Simulation summary

| formula | space group | method | electronic density of states near the Fermi level (within about 0.2 eV) [states/eV per atom] |
|---|---|---|---|
| Sr3InO | Pm-3m | r2SCAN | 0.846 |